Computed values

[MS2] Si2GeC (space group P-4m2): atomic volume = 15.1 Å^3/atom
[PBE0@PBE] Mg3P2 (space group Pn-3m), (111)-oriented surface, d_slab = 7.0 Å: calculated energy band gap = 2.79 eV [measured: bulk Mg3P2 (Ia-3): band gap = 1.6 eV (approximate value)]